Calculated properties

TS of the silylation MoO$_{2}$Br$_{2}$(g) + Si$_{2}$Cl$_{6}$(g) → MoO$_{2}$(SiCl$_{3}$)Br(g) + SiBrCl$_{3}$(g), on the S = 0 spin surface; ωB97X-D3(BJ); forming Si–Br bond length: 2.50 Å; MBO(Si···Br) for the bond being formed: 0.62